formula, case, theory, mean Cr–O(oxido) bond length [Å], d_avg(Cr–OH) [Å], average number of hydrogen bonds donated to outer-sphere water molecules, mean H-bond count with outer waters (solute as acceptor)
aqueous-phase [CrO3(OH)]−, "tetrahedral coordination, spin singlet", B3LYP-D4/C-PCM with 12 explicit outer waters, 1.611, 1.751, 1, 6